Simulation summary

At the GGA-PBE level, Sc2ZnO4 spinel shows a harmonic average of the effective mass of holes over crystal directions of 0.968 m_0.
At the r²SCAN level, tetragonal hafnium titanate in No. 115 (at 12 GPa) (remark: doubtful) shows a harmonic average of the effective mass of holes over crystal directions of 1.144 m_0.
According to GGA-PBEsol, ZnCdSeTe in Pmm2 (+2% uniaxial strain along [010]) has a harmonic average of the effective mass of holes over crystal directions of 0.150 m_0, an E_strain of 1.790 meV atom⁻¹ and an applied uniaxial stress (σ > 0 for tension) of 1.071 GPa.
At the mBJ level, monoclinic SnZnSe2 in No. 6 shows a harmonic average of the effective mass of holes over crystal directions of 0.471 m_0.
At the GGA-PBE level, rhombohedral HfPbSc2O6 in No. 148 (at 3 GPa) (remark: doubtful) shows a harmonic average of the effective mass of holes over crystal directions of 2.693 m_0.
According to GGA-PBE, Mg4ZnS5 in C2/m has a harmonic average of the effective mass of holes over crystal directions of 0.638 m_0, a G_VRH of 49.11 GPa, a polycrystalline Young's modulus (Hill) of 121.4 GPa, a Poisson's ratio ν_H in the Hill approximation of 0.236 and a longitudinal wave velocity of the polycrystalline aggregate of 6.829 km s⁻¹.
At the DFT-LDA level, monoclinic Y2LuLaO6 in No. 6 shows a harmonic average of the effective mass of holes over crystal directions of 1.072 m_0.
According to WC, rhombohedral GaTlZnO4 in No. 160 (at 3 GPa) (remark: doubtful) has a harmonic average of the effective mass of holes over crystal directions of 1.905 m_0.